Calculated properties

## BaPbTi2S6 (space group P4/mmm), 2 + 2 superlattice
PBEsol results
formation energy: -1.28 eV/atom

## Mo$_{2}$RhCo (space group I4/mmm)
PBEsol results
elastic constant C33: 466.3 GPa
elastic constant C44: 182.0 GPa
Poisson's ratio (Hill average): 0.292
longitudinal speed of sound in a polycrystal: 6.578 km/s
transverse speed of sound in a polycrystal: 3.563 km/s
elastic Debye temperature: 498.1 K